Simulation summary

## TaLaBa2O6 (R-3), (11-20) plane strained biaxially by -1.5%
DFT (PBEsol) results
volume: 15.6 Å³ per atom

## Co2TiZr (Fm-3m), (111) in-plane biaxial strain of -2.4%, no out-of-plane cell relaxation
r2SCAN meta-GGA results
density of states within about 0.2 eV of the Fermi level: 0.600 states/eV per atom
mean Fermi velocity: 3.532 10⁵ m/s
spin polarisation near the Fermi level: 56.66 %
largest spin moment on one atom: 1.351 μB
mean in-plane stress, positive in tension: -8.626 GPa